Q: What does r²SCAN give for Sc6SbAs2Te3 in C2/m?
A: The absorption of a small sphere in water (400 to 700 nm) is 12 μm²/μm³ and the absorption of a small sphere in water (700 to 1350 nm) is 9.6 μm²/μm³.